{"formula": "ordered Ga0.875Al0.125As", "sg": "F-43m, No. 216", "case": "Ru on the Al site (RuAl), chemically ordered alloy", "xc": "DD-RSH-CAM", "shortest Ru–As separation, defect charge +1 [Å]": 2.36, "off-center displacement of Ru (charge state +1) [Å]": 0.05, "shortest Ru–As separation, defect charge 0 [Å]": 2.37, "off-center displacement of Ru (charge state 0) [Å]": 0.03, "shortest Ru–As separation, defect charge -1 [Å]": 2.38, "off-center displacement of Ru (charge state -1) [Å]": 0.06}